| Crystal | Space group | Method | Highest long-lived on-site d-electron moment in the paramagnetic (PM) phase [μB] | Maximum equal-time d-shell moment [μB] | Effective mass enhancement |
|---|---|---|---|---|---|
| orthorhombic Sc-Hf-Ta-Co compound Sc₃Hf₂TaCo₆ | #65 | PBEsol+DMFT | 0.439 | 1.482 | 1.676 |
| VWO5 | C2/c | PBEsol+DMFT | 0.260 | 1.524 | 1.181 |
| tetragonal Zr-Ta-V compound ZrTaV₄ | #119 | PBEsol+DMFT | 0.281 | 1.892 | 1.205 |
| monoclinic V-Zn-Cd-In compound VZnCd₂In₃ | #12 | PBEsol+DMFT | 1.052 | 2.405 | 1.598 |